DFT results

At the DFT-r2SCAN level, the Zr-Cu-Zn compound ZrCu₃Zn₉ in C2/m, no. 12 shows a CIE 1976 lightness of 78, a colour parameter a* of 3, a color parameter b* of 2 and a CIELAB chroma of 4.
According to DFT-r2SCAN, the Mg-Cu-In compound Mg₄CuIn in C2/c, no. 15 has a CIE 1976 lightness of 92, a colour parameter a* of 0.00, a color parameter b* of -1 and a CIELAB chroma of 1.
At the DFT-r2SCAN level, the Ti-Mo compound TiMo in Pmmn, no. 59 shows a CIE 1976 lightness of 81, a colour parameter a* of 0.00, a color parameter b* of 3 and a CIELAB chroma of 3.
According to DFT-r2SCAN, the Mn-Ni-Ir compound MnNiIr₂ in P4/mmm, no. 123 has a CIE 1976 lightness of 84, a colour parameter a* of 1, a color parameter b* of -3 and a CIELAB chroma of 3.